PBEsol ΔSCF on r2SCAN+rVV10 geometries predicts that a surface W atom (bonded to 10 W, and to C and Al of the adsorbate; 0.1 Å above the adsorbate-free surface's top heavy atom) beside intact adsorbed AlMe2(OiPr) on clean W(110) (adsorbed at an areal density of 0.88/nm²) (remark: its lab check passed, but had no case like this; at best metastable, as a reacted form is lower) has a core-level W 4f7/2 binding energy (from the Fermi level, calibrated to one measured line) of 31.34 eV and a core-level W 4f7/2 binding-energy shift (relative to the substrate's own line) of -0.05 eV.